DFT results

HSE06 on r²SCAN geometries predicts that a Ga atom (bonded to 4 O at 1.83 to 1.93 Å) in amorphous In-Ga-Zn oxide (In:Ga:Zn = 2:3:1) (defect-free, quenched sample 2) (remark: such values missed their lab check; a learned potential made the glass) has a ⁷¹Ga QCC (C_Q) of -25.6 MHz.

LAK on r²SCAN geometries gives a Ga atom (bonded to 4 O; 3.81 Å from the defect) at an O vacancy holding two H (charge +2; as one H on metal and a hydroxyl; the missing O was bonded to 3 Ga; nearest metals Ga at 1.8 Å, Ga at 1.9 Å, Ga at 2.4 Å, Ga at 3.1 Å and Ga at 3.5 Å) in amorphous Ga2O3 (remark: such values missed their lab check; a learned potential made the glass) a ⁷¹Ga QCC (C_Q) of 13.2 MHz.

LAK on r²SCAN geometries predicts that a Ga atom (with a share of the trapped electrons; neighbours O at 1.88, 1.94 and 2.00 Å; nearest metal Zn at 2.42 Å; 4.23 Å from the defect) at interstitial H (charge -1; as a hydroxyl; nearest metals Zn at 2.4 Å, Zn at 2.4 Å, Zn at 2.5 Å, In at 2.8 Å and In at 2.9 Å) in a-InGaZnO (In:Ga:Zn = 3:1:2) (remark: such values missed their lab check; a learned potential made the glass; metals trap two of the electrons, and in HSE06 such forms are almost never as stable as charge +1) has a ⁷¹Ga QCC (C_Q) of -30.0 MHz and an asymmetry parameter η of the electric field gradient tensor of 0.57.

r2SCAN gives a Ga atom (neighbours O at 1.83, 1.87, 1.89 and 1.91 Å; nearest metal In at 2.79 Å; 3.52 Å from the defect) at interstitial H (charge +1; as a hydroxyl; nearest metals In at 2.7 Å, Zn at 2.8 Å, In at 2.8 Å, In at 3.1 Å and In at 3.1 Å) in amorphous InGaZnO₄ quenched at 270 K/ps (remark: such values missed their lab check; a learned potential made the glass; includes a lasting rearrangement of the glass) a ⁷¹Ga QCC (C_Q) of 17.8 MHz and an asymmetry parameter η of the electric field gradient tensor of 0.43.

HSE06 on r²SCAN geometries predicts that a Ga atom (bonded to 4 O; 1.99 Å from the defect) at an O vacancy (charge +2; the missing O was bonded to 2 In and 1 Ga; nearest metals Ga at 2.0 Å, In at 2.0 Å, In at 2.9 Å, In at 3.4 Å and Ga at 3.5 Å) in a-InGaZnO (In:Ga:Zn = 1:2:1) (remark: such values missed their lab check; a learned potential made the glass; includes a lasting rearrangement of the glass) has a ⁷¹Ga QCC (C_Q) of -7.5 MHz.

r2SCAN predicts that a Ga atom (bonded to 4 O at 1.83 to 1.99 Å) in a-InGaZnO (In:Ga:Zn = 1:3:6) (defect-free, melt-quenched sample 3) (remark: such values missed their lab check; a learned potential made the glass) has a ⁷¹Ga QCC (C_Q) of 24.1 MHz and an asymmetry parameter η of the electric field gradient tensor of 0.51.

HSE06 on r²SCAN geometries predicts that a Ga atom (bonded to 5 O at 1.85 to 2.09 Å) in amorphous indium-gallium oxide (1:1 In:Ga) (defect-free, melt-quenched sample 3) (remark: such values missed their lab check; a learned potential made the glass) has a ⁷¹Ga QCC (C_Q) of -20.3 MHz.

r2SCAN predicts that a Ga atom (bonded to 5 O at 1.87 to 2.02 Å) in amorphous Ga-Zn oxide (Ga:Zn = 2:1) (defect-free, quenched sample 2) (remark: such values missed their lab check; a learned potential made the glass) has a ⁷¹Ga QCC (C_Q) of -10.0 MHz and an asymmetry parameter η of the electric field gradient tensor of 0.62.